Simulation summary

Ta₂N (#164), randomly distributed substitutional O on N sites, c = 6.1/100 per lattice site, or 18% relative to N sites only | PBEsol (remark: a cell changed shape, which a film might not allow) | typical nearest-neighbour O–O separation 2.86 angstrom | typical d_NN(O→N) 2.87 angstrom | typical d_NN(O→Ta) 2.20 angstrom | typical nearest-neighbour N–N separation 2.92 angstrom | typical d_NN(N→Ta) 2.16 angstrom | typical nearest-neighbour Ta–Ta separation 2.81 angstrom
Ta (#229), randomly distributed O interstitials, 6.0 defects per 100 lattice sites | PBEsol | typical nearest-neighbour O–O separation 4.12 angstrom | typical d_NN(O→Ta) 2.01 angstrom | typical nearest-neighbour Ta–Ta separation 2.78 angstrom
HfN (#225), randomly distributed substitutional O on N sites, c = 5.8/100 per lattice site, or 12% relative to N sites only | PBEsol | typical nearest-neighbour O–O separation 3.12 angstrom | typical d_NN(O→N) 3.12 angstrom | typical d_NN(O→Hf) 2.26 angstrom | typical nearest-neighbour N–N separation 3.16 angstrom | typical d_NN(N→Hf) 2.21 angstrom | typical nearest-neighbour Hf–Hf separation 3.11 angstrom
Mo2N (I41/amd), randomly placed O atoms on N sites, 12.0 per 100 lattice sites, or 36% of the N sites | PBEsol (remark: the perfect host distorts too; even the perfect host changes shape in PBEsol, so it may not keep this structure; a cell changed shape, which a film might not allow) | typical nearest-neighbour O–O separation 2.82 angstrom | typical d_NN(O→N) 2.71 angstrom | typical d_NN(O→Mo) 2.11 angstrom | typical nearest-neighbour N–N separation 2.82 angstrom | typical d_NN(N→Mo) 2.06 angstrom | typical nearest-neighbour Mo–Mo separation 2.72 angstrom
Ni₂Si (#62), randomly distributed O interstitials, 3.1 defects per 100 lattice sites | PBEsol | typical nearest-neighbour O–O separation 4.36 angstrom | typical d_NN(O→Si) 1.76 angstrom | typical d_NN(O→Ni) 2.06 angstrom | typical nearest-neighbour Si–Si separation 3.08 angstrom | typical d_NN(Si→Ni) 2.27 angstrom | typical nearest-neighbour Ni–Ni separation 2.52 angstrom
IrSi (#62), randomly distributed O interstitials, 6.0 defects per 100 lattice sites | PBEsol | typical nearest-neighbour O–O separation 4.03 angstrom | typical d_NN(O→Ir) 2.11 angstrom | typical d_NN(O→Si) 1.68 angstrom | typical nearest-neighbour Ir–Ir separation 2.82 angstrom | typical d_NN(Ir→Si) 2.37 angstrom | typical nearest-neighbour Si–Si separation 2.69 angstrom
TiSi2 (Fddd), randomly placed interstitial O atoms, 11.9 per 100 lattice sites | PBEsol (remark: the interstitials may not be on their most stable site; not fully relaxed) | typical nearest-neighbour O–O separation 3.40 angstrom | typical d_NN(O→Ti) 2.06 angstrom | typical d_NN(O→Si) 1.72 angstrom | typical nearest-neighbour Ti–Ti separation 3.15 angstrom | typical d_NN(Ti→Si) 2.53 angstrom | typical nearest-neighbour Si–Si separation 2.47 angstrom